{"formula": "RhAl3", "sg": "Pmmn", "xc": "LDA", "remark": "doubtful: it includes the strain energy of another functional's geometry", "total energy with respect to the P63/mmc structure [meV atom⁻¹]": 71.20}
{"formula": "BN", "sg": "Fmm2", "xc": "HSE06", "remark": "doubtful: it includes the strain energy of another functional's geometry", "total energy with respect to the P63/mmc structure [meV atom⁻¹]": 1.02}
{"formula": "Ti2CAs", "sg": "R-3m", "xc": "r2SCAN", "total energy with respect to the P63/mmc structure [meV atom⁻¹]": 85.21}
{"formula": "WRu3", "sg": "Pmmn", "xc": "HISS+SOC", "remark": "doubtful: it includes the strain energy of another functional's geometry", "total energy with respect to the P63/mmc structure [meV atom⁻¹]": 25.78}